Stillinger-Weber (force field) run on cubic zinc sulfide, ε_biax = +1% in the (111) plane, all other strains zero finished: strain-induced change in total energy = 1.983 meV atom⁻¹, ⟨σ_∥⟩ (tension positive) = 1.558 GPa
PBE run on InSbTe₃, two-dimensional structure, under an in-plane biaxial strain of -1.5% finished: strain-induced change in total energy = 3.842 meV atom⁻¹, average in-plane stress (tensile positive) = -1.162 N/m
PBEsol run on Li3N (space group P6/mmm), +3% biaxial strain in the (10-10) plane, other dimensions held finished: strain-induced change in total energy = 7.016 meV atom⁻¹, ⟨σ_∥⟩ (tension positive) = 3.755 GPa
PBEsol run on Cu2ZnSnS4 (space group I-4), +1% biaxial strain in the (001) plane finished: strain-induced change in total energy = 0.915 meV atom⁻¹, ⟨σ_∥⟩ (tension positive) = 0.829 GPa
PET-OMat-S (machine-learned potential) run on Mg₂CdZnO₄ (space group No. 156), (112̄0) plane strained biaxially by +1% finished: strain-induced change in total energy = 1.385 meV atom⁻¹, ⟨σ_∥⟩ (tension positive) = 1.687 GPa
r²SCAN+rVV10 run on h-boron nitride (space group No. 194), (0001) plane strained biaxially by -1.2% finished: strain-induced change in total energy = 9.591 meV atom⁻¹, ⟨σ_∥⟩ (tension positive) = -14.43 GPa
PET-OMAD-S (machine-learned potential) run on Ta₃Al₅ (space group No. 47), +5.4% shear deformation between [010] and [100] finished: strain-induced change in total energy = 16.61 meV atom⁻¹, shear stress τ = 6.219 GPa
rev-vdW-DF2 run on PF₅ (phosphorus pentafluoride) (space group No. 194), +2.25% shear deformation between [11̄00] and [0001] finished: strain-induced change in total energy = 0.055 meV atom⁻¹, shear stress τ = 0.059 GPa
PBE run on CdO (space group F-43m), -1% biaxial strain in the (110) plane finished: strain-induced change in total energy = 1.218 meV atom⁻¹, ⟨σ_∥⟩ (tension positive) = -1.088 GPa
PET-OMat-S+D3(BJ) (machine-learned potential) run on GeSi₅N₈ (space group No. 82), ε_biax = +1.6% in the (001) plane, all other strains zero finished: strain-induced change in total energy = 8.400 meV atom⁻¹, ⟨σ_∥⟩ (tension positive) = 8.271 GPa
MACE-MPA-0 (machine-learned potential) run on InCrO₃ (space group No. 161), ε_biax = +2% in the (101̄0) plane, all other strains zero finished: strain-induced change in total energy = 10.71 meV atom⁻¹, ⟨σ_∥⟩ (tension positive) = 7.064 GPa
PBEsol run on Na2H2OTe (space group Pm), -1% uniaxial strain along [010] finished: strain-induced change in total energy = 0.268 meV atom⁻¹, longitudinal stress in uniaxial tension (+) or compression (−) = -0.389 GPa
PET-OMat-S (machine-learned potential) run on beta-LaSc₃B₄O₁₂ (space group No. 155), uniaxial [11̄00] strain of -2% finished: strain-induced change in total energy = 1.967 meV atom⁻¹, longitudinal stress in uniaxial tension (+) or compression (−) = -2.894 GPa
MACE-MPA-0 (machine-learned potential) run on MgZnSi₂N₄ (space group No. 4), -4.5% strain along the [001] axis, no transverse cell relaxation finished: strain-induced change in total energy = 23.01 meV atom⁻¹, longitudinal stress in uniaxial tension (+) or compression (−) = -15.82 GPa
r²SCAN+rVV10 run on Ge₂Ga₂Te₅ (space group No. 164), (0001) plane strained biaxially by +1.2% (remark: doubtful) finished: strain-induced change in total energy = 2.246 meV atom⁻¹
PBE run on GaAl₂AsSb₂ (space group No. 156), (112̄0) plane strained biaxially by -2% finished: strain-induced change in total energy = 8.100 meV atom⁻¹, ⟨σ_∥⟩ (tension positive) = -2.327 GPa
LDA run on In₂SeS, two-dimensional structure, under an in-plane biaxial strain of -1.2% finished: strain-induced change in total energy = 2.683 meV atom⁻¹, average in-plane stress (tensile positive) = -1.014 N/m
MACE-MPA-0 (machine-learned potential) run on In₂Ga₄Se₃S₃, two-dimensional structure, uniaxial Δa/a_0 = +3%, with a the shortest lattice vector finished: strain-induced change in total energy = 5.173 meV atom⁻¹, σ_2D (uniaxial, tensile positive) = 1.680 N/m
PBEsol run on thortveitite-type Mg2As2O7 (space group C2/m), +1.6% uniaxial strain along [100], other dimensions held finished: strain-induced change in total energy = 1.106 meV atom⁻¹, longitudinal stress in uniaxial tension (+) or compression (−) = 2.293 GPa
rigid-ion Morse (force field) run on rutile tin dioxide (space group No. 136), +1.12% shear deformation between [100] and [001] finished: strain-induced change in total energy = 0.589 meV atom⁻¹, shear stress τ = 1.406 GPa
SevenNet-l3i5+D3(BJ) (machine-learned potential) run on zinc-blende AlP (space group F-43m), +1.2% biaxial strain in the (110) plane finished: strain-induced change in total energy = 3.162 meV atom⁻¹, ⟨σ_∥⟩ (tension positive) = 2.065 GPa
PBE run on SnSi3Ge4 (space group P-4m2), -1.6% uniaxial strain along [001] finished: strain-induced change in total energy = 1.693 meV atom⁻¹, longitudinal stress in uniaxial tension (+) or compression (−) = -1.403 GPa
PET-MAD-S 1.6 (machine-learned potential) run on GeSb₂Se₂Te₂, two-dimensional structure, uniaxial Δa/a_0 = +1.5%, with a the shortest lattice vector finished: strain-induced change in total energy = 0.979 meV atom⁻¹, σ_2D (uniaxial, tensile positive) = 0.975 N/m
PBE run on Si₂CGe (space group No. 160), (0001) plane strained biaxially by +1.6% (remark: doubtful) finished: strain-induced change in total energy = 2.299 meV atom⁻¹, ⟨σ_∥⟩ (tension positive) = 2.015 GPa